With DFT (r2SCAN), we obtain for tetragonal ordered V₂Mo₀.₂₅W₀.₇₅Ni [I4/mmm] (remark: doubtful: the cell and its end members may not have kept one structure) an energy of mixing from V2MoNi and V2WNi in the P4/mmm structure of 0.092 meV/atom.